Calculated properties

1. RuIr7 (space group Fm-3m), neutral Ru vacancy, 32-atom cell, Ir-rich: PET-OMat-S (machine-learned potential) formation energy 1.28 eV
2. Ti10Ge3Si3 (space group P-62m), Ga substituting for Si, 1 in 6: TM density of states within about 0.4 eV of the Fermi level 0.704 states/eV per atom
3. Mg2Hg2SeS3 (space group Pm): PBEsol+D3 (remark: doubtful: it includes the strain energy of another functional's geometry) energy of mixing from MgHgSe2 and MgHgS2 in the Pmn21 structure 13.87 meV/atom
4. La8Si5As (space group I-4), neutral As-on-Si antisite (site 1 of 2), 28-atom cell: HISS density of states within about 0.4 eV of the Fermi level 0.579 states/eV per atom
5. Cd7Se5Te2 (space group I-4m2), neutral Cd vacancy (site 4 of 4), 28-atom cell: HSE06 calculated widest gap near the Fermi level 1.517 eV, calculated gap between filled and empty levels 1.517 eV
6. Sr₂Zn₂HgAl (space group P6̄m2): r2SCAN (remark: doubtful: the cell and its end members may not have kept one structure) energy of mixing from Sr2Zn3Al and Sr2Hg3Al in the P-6m2 structure -9.951 meV/atom
7. Ba2Pd3Ga4Sn (space group C222), neutral H interstitial, 30-atom cell, from the pure elements: r2SCAN formation energy -0.08 eV
8. Th₂NSbO (space group I4̄m2): LDA hole mass (harmonic mean over directions) 0.279 m_e
9. NaTaO₃ (space group R3c): G0W0+BSE binding energy of the lowest direct exciton 0.479 eV, refractive index at 589 nm with excitons 2.290
10. CaThBr6 (space group Pmma): rVV10 volume 29.5 Å³ per atom
11. Rh₂Pt (space group I4/mmm), (100)-oriented surface, 6.8 Å thick: WC (remark: doubtful: it includes the strain energy of another functional's geometry) surface energy 2.74 J/m²
12. Na₂CdCl₄ (space group Cmmm): DD-r2SCANH calculated band gap 7.37 eV
13. Co₂In₃ (space group P3̄m1), Fe_{Co} center, substitution level 1/12: HSE06 (remark: doubtful: it includes the strain energy of another functional's geometry) substitution energy -1.34 eV
14. Co₂NiPtB₄ (space group Cm): HSE06 volume 8.4 Å³ per atom
15. YNi₄Ga₂Al (space group R3̄m): HSE06 density of states within about 0.2 eV of the Fermi level 0.339 states/eV per atom
16. Sc₂O (space group I4₁/amd): MACE-MPA-0 (machine-learned potential) volume 15.8 Å³ per atom
17. Sr₂CuSi (space group R3m), Na_{Sr} center (site 2 of 2), substitution level 1/26: HSE06 density of states within about 0.4 eV of the Fermi level 0.521 states/eV per atom
18. YScRuAg (space group P4mm), (110) surface, 9.3 Å film: PBEsol work function 3.70 eV
19. FrGaP (space group Immm): HSE06 (remark: doubtful) calculated smallest direct gap 1.195 eV
20. Ag₅SnSe₆ (space group C2/m), (010)-oriented surface, 11.6 Å thick: r2SCAN surface energy 0.47 J/m²
21. L12 CrPt3 (space group Pm-3m), (111) surface, 4.5 Å film: PBEsol (remark: doubtful) magnetic moment 0.62 μB per atom
22. GeTiSe₃ (space group R3̄), two-dimensional structure, number of layers: 2: rVV10 largest spin moment on one atom 0.000 μB
23. B₃PN₂ (space group Cmcm): HSE06 calculated band gap 1.46 eV
24. ordered Sn₀.₇₅Si₀.₇₅Ge₀.₅C (space group Cm): LDA density of states within about 0.4 eV of the Fermi level 0.142 states/eV per atom
25. Pb₂As₃O₆Br (space group P2₁/m), S_{Br} center, substitution level 1/4: PBEsol substitution energy 2.70 eV
26. AuCuSn2 (space group R-3): r2SCAN density of states within about 0.4 eV of the Fermi level 0.331 states/eV per atom
27. Ti₄FeNi, (110) slab, ca. 8 Å thick, outermost iron exchanged for chromium: HSE06 work function 4.31 eV
28. MnAsSe (space group P21/c), (001) surface, 8.0 Å film: PBEsol work function 4.87 eV
29. LaSc₂Rh₉ (space group C2/m), (100)-oriented surface, 8.4 Å thick: r2SCAN (remark: doubtful: it includes the strain energy of another functional's geometry) surface energy 1.90 J/m²
30. NaCl-type NpS: HSE06 magnetic moment 1.89 μB per atom
31. Zr2AlC (space group R-3m), (11-20) surface, 8.2 Å film: PBEsol work function 3.11 eV
32. rhombohedral BaTiO₃: HSE06 calculated widest gap near the Fermi level 3.962 eV, calculated gap between filled and empty levels 3.962 eV; vs lab value: BaTiO3 (P4mm): band gap = 3.3 eV (n-type)